DFT results

cubic Al4Sb3As in P-43m, No. 215, substitutional I on the As site (I_As), alloy with an ordered atomic arrangement
functional: HSE06
distance from the I atom to its nearest neighbour, Al (charge +1): 2.85 Å
displacement of the I atom from the lattice site (charge +1): 0.07 Å
distance from the I atom to its nearest neighbour, Al (charge 0): 2.84 Å
displacement of the I atom from the lattice site (charge 0): 0.08 Å